Calculations on Cl1 F1 H4 K6 [C2/m] with evGW0@r2SCAN yield a theoretical electronic band gap of 6.72 eV.
Calculations on Ti2Se3Te [R3m] with hybrid DFT (HSE06) (remark: doubtful) yield a theoretical direct band gap of 0.877 eV.
With HSE12, we obtain for Ag1 Cl6 Fr2 [Fm3̄m] (pressure: 6 GPa) a N(E) within ~0.2 eV of EF of 0.221 states/eV per atom.
Calculations on SrSc2S4 [I422] (on the lattice of SrAl2S4) with DFT-PBEsol yield an elastic stiffness coefficient c44 of -34.09 GPa.
Calculations on Ge3SnSe2Te2 [P4mm] (-0.8% uniaxial strain along [110]) with DFT-PBEsol yield a volume of 25.1 Å3/atom.
With r2SCAN-L, we obtain for C1 Cu3 S4 [I4̄2m] (uniaxial strain ε = -1% along [001]) (remark: doubtful: the average over energy may be far from the value at the Fermi level itself, and can even change the other way) a N(E) within ~0.2 eV of EF of 0.649 states/eV per atom.
Calculations on C6 Co1 Cu3 N6 [P3̄1m] with DFT (r2SCAN) (remark: doubtful: two programs disagree under PBEsol) yield a volume of 15.9 Å3/atom.
With DFT-PBEsol, we obtain for lithium ytterbium sulfide [R3̄m] (remark: 4f levels left out) a harmonic average of the effective mass of holes over crystal directions of 0.787 mₑ, an isotropic shear modulus μ (Hill approximation) of 36.17 GPa, an E_VRH of 89.14 GPa, an elastic stiffness coefficient c11 of 129.6 GPa and an elastic stiffness coefficient c12 of 33.47 GPa.